DFT results

C40 NbSi2 (P6222), averaged over orientations, single crystal with fully diffuse surfaces by PBEsol + a Boltzmann size-effect model (remark: not checked against measurements; its bulk resistivity comes from a calculation that missed its lab check) => ρ_film (5 nm, 295 K) 55.2 uOhm cm, ρ_film (10 nm, 295 K) 44.8 uOhm cm, ρ_film (20 nm, 295 K) 39.4 uOhm cm, ρ_film (50 nm, 295 K) 36.2 uOhm cm
V_O defect in amorphous In-Ga-Zn oxide, In/Ga/Zn = 1/3/6, sample #4 (154 atoms), Fermi level at the CBM, relative to ½O₂ by DD-PBE0 (remark: a learned potential made the glass; not checked against measurements) => E_f at the most stable site (q = 0) 2.65 eV